Formula & System & Method & Remark & Result \\
\hline
clean (100) surface of TiN & tricarbonyl(trimethylenemethane)ruthenium adsorbed on a full inhibitor layer of diethyl sulfide (bound by Et2S → C2H5S* + C2H5*; 2.2 per nm²), less one molecule per cell,, 1.78 nm² supercell, gas pressure 10 Pa & transition-state theory on r2SCAN+rVV10 & not checked against measurements; with estimated vibrations & log10 θeq of the intact molecule at 250 °C, neglecting reactions -4.2 \\
hydrogen-terminated 4H-SiC(0001) surface with one H bonded to each topmost Si & reaction Si-H* + Mo(PhEt)2 → Si-Mo(PhEt)(PhEt·H)* (Mo(PhEt)2 = bis(ethylbenzene)molybdenum), simulation cell cross-section 0.98 nm² & rev-vdW-DF2//r2SCAN+rVV10 & r2SCAN+rVV10 missed its lab check on barriers; a higher saddle may lie on the way; a lower path may exist; a structure isn't fully relaxed; crowded by its periodic images; on the hexagonally stacked one of this polytype's two terraces; other bonds change too & transition-state level, with the zero of energy at the separated reactants 2.38 eV \\
bare copper(111) & reaction MoO2(acac)2 → MoO(acac)2* + O* (MoO2(acac)2 = bis(acetylacetonato)dioxomolybdenum), 1.48 nm² supercell, gas pressure 10 Pa & transition-state theory on rev-vdW-DF2//r2SCAN+rVV10 & this method missed its lab check on sticking probabilities; the path was followed in a higher electronic state; with estimated vibrations & log10 of the rate constant from the adsorbed state in s⁻¹ at 250 °C -2.3 \\
β-Si3N4(0001) with 6.0 OH and 6.0 NH per nm², carrying the product of O-H* + Mo(PhEt)2 → O-Mo(PhEt)(PhEt·H)* & reaction Mo(PhEt)(PhEt·H)* + H2 → MoH(PhEt)* + PhEt·H2, 1.50 nm² supercell, gas pressure 10 Pa & transition-state theory on HSE06-D3(BJ)//r2SCAN+rVV10 & not checked against measurements; a higher saddle may lie on the way; a lower path may exist; the reference surface relaxed to a lower form; the slab has a lower form; the surface rearranged as it relaxed; with estimated vibrations & kB T² d ln k/dT for the reaction from the adsorbed state at 250 °C 1.02 eV; log10 of the rate constant from the adsorbed state in s⁻¹ at 250 °C 1.2; log10 of the back-reaction rate constant in s⁻¹ at 250 °C 9.8; log10 of the reaction probability per impingement at T = 250 °C -11.5 \\
methyl-functionalized amorphous SiO2 (model of SiOCH) with 2.8 Si-CH3/nm² and 1.4 OH/nm² & reaction O-H* + Co(iPr-amd)2 → O-Co(iPr-amd)* + HiPr-amd (Co(iPr-amd)2 = bis(N,N'-diisopropylacetamidinato)cobalt), 1.45 nm² supercell, gas pressure 10 Pa & transition-state theory on r2SCAN+rVV10 & not checked against measurements; one patch of a glass that a learned potential made; the slab may have a lower form & EA (Arrhenius) for volatile product desorption at 250 °C 1.12 eV; log10 of the prefactor of desorption of the gaseous product in s⁻¹ at 250 °C 19.5; decadic logarithm of the rate constant for release of the gaseous product from the surface in s⁻¹ at 250 °C 8.7 \\
hydroxylated (0001) face of hexagonal La2O3 at an areal OH density of 10.0 nm⁻² & reaction O-H* + Hf(NMe2)4 → O-Hf(NMe2)3* + HNMe2 (Hf(NMe2)4 = tetrakis(dimethylamido)hafnium), 1.20 nm² supercell, gas pressure 10 Pa & transition-state theory on rev-vdW-DF2//r2SCAN+rVV10 & this method missed its lab check on sticking probabilities; a lower path may exist; includes a rearrangement of the surface; other bonds change too; the slab has a lower form; the surface has many forms, and lower ones may exist & log10 of the net rate per site in s⁻¹ at 150 °C, for this reaction in the absence of competing ones 4.1; log10 of the net rate per site in s⁻¹ at 250 °C, for this reaction in the absence of competing ones 4.0; log10 of the net rate per site in s⁻¹ at 350 °C, for this reaction in the absence of competing ones 2.7; log10 of the net rate per site in s⁻¹ at 450 °C, for this reaction in the absence of competing ones 1.2 \\
OH-terminated amorphous HfO2 (6.7 OH nm⁻²) & reaction [C7H17NO2Si]H* + Hf(NMe2)4 → [C7H17NO2Si]Hf(NMe2)3* + HNMe2 (Hf(NMe2)4 = tetrakis(dimethylamido)hafnium) at a full inhibitor layer of (3-aminopropyl)triethoxysilane (bound by APTES + H* → SiC7H18NO2* + C2H6O; 1.7 per nm²), 1.19 nm² supercell, gas pressure 10 Pa & transition-state theory on HSE06-D3(BJ)//r2SCAN+rVV10 & not checked against measurements; one patch of a glass that a learned potential made; with estimated vibrations & log10 of the net rate per site in s⁻¹ at 150 °C, for this reaction in the absence of competing ones -1.5; log10 of the net rate per site in s⁻¹ at 250 °C, for this reaction in the absence of competing ones -2.5; log10 of the net rate per site in s⁻¹ at 350 °C, for this reaction in the absence of competing ones -3.3 \\
bare molybdenum(110) & reaction MoF6 → MoF4* + F* + F* at a full inhibitor layer of aniline (bound by aniline → C6H6N* + ½ H2; 2.6 per nm²), 1.54 nm² supercell, gas pressure 10 Pa & transition-state theory on optB88-vdW//r2SCAN+rVV10 & not checked against measurements; each molecule is taken to wait as the bound ion; the adsorbed precursor is ionized, so this holds only at about one per cell; the inhibitors move aside, over an unknown barrier; the product can fall back, so it assumes a further step that takes 1 s; with estimated vibrations & log10 of the net rate per site in s⁻¹ at 250 °C, for this reaction in the absence of competing ones 2.6; log10 of the net rate per site in s⁻¹ at 400 °C, for this reaction in the absence of competing ones 2.1; log10 of the net rate per site in s⁻¹ at 550 °C, for this reaction in the absence of competing ones 1.2 \\
OH-terminated amorphous Al2O3 (7.2 OH nm⁻²) & reaction O-H* + MoCl5 → O-MoCl4* + HCl at a full inhibitor layer of benzoic acid (bound by PhCOOH + OH* → C7H5O2* + H2O; 4.5 per nm²), less one molecule per cell,, simulation cell cross-section 1.11 nm² & r2SCAN+rVV10 & not checked against measurements; an unconfirmed saddle; one patch of a glass that a learned potential made; other bonds change too; the slab has a lower form & transition-state level, with the zero of energy at the separated reactants 0.00 eV; activation energy from the adsorbed state 0.77 eV; change in transition-state energy due to the inhibitor (inhibited − uninhibited, most favorable site on each) 1.32 eV \\
bare Pt(111) & reaction HfCl4 → HfCl3* + Cl* at a full inhibitor layer of butylphosphonic acid (bound by BuPO3H2 → PC4H10O3* + ½ H2; 4.8 per nm²), less one molecule per cell,, 1.67 nm² cell & rev-vdW-DF2//r2SCAN+rVV10 & not checked against measurements; an unconfirmed saddle; the reference layer relaxed to a lower form & transition-state level, with the zero of energy at the separated reactants -1.06 eV; activation energy from the adsorbed state 0.94 eV; change in transition-state energy due to the inhibitor (inhibited − uninhibited, most favorable site on each) 0.14 eV \\
hydroxylated rutile SnO2(110), with 4.7 terminal OH and 4.7 bridging OH per nm² & Mo(CO)6 adsorbed, 1.29 nm² cell & transition-state theory on r2SCAN+rVV10 & not checked against measurements; sensitive to the slab's thickness & lg(k_des/s⁻¹), molecular desorption, T = 150 °C 12.6 \\
bare ruthenium(0001) & reaction [C6H17N2Si]* + Ru(acac)2(CO)2 → [C6H17N2Si]Ru(acac)2(CO)* + CO (Ru(acac)2(CO)2 = bis(acetylacetonato)dicarbonylruthenium) at a full inhibitor layer of bis(dimethylamino)dimethylsilane (bound by SiMe2(NMe2)2 → SiC6H17N2* + ½ H2; 1.9 per nm²), 1.57 nm² supercell, gas pressure 10 Pa & transition-state theory on rev-vdW-DF2//r2SCAN+rVV10 & not checked against measurements; from a constrained structure, not a true saddle; with estimated vibrations & log10 of the net rate per site in s⁻¹ at 150 °C, for this reaction in the absence of competing ones -20.3; log10 of the net rate per site in s⁻¹ at 250 °C, for this reaction in the absence of competing ones -17.1; log10 of the net rate per site in s⁻¹ at 350 °C, for this reaction in the absence of competing ones -14.9 \\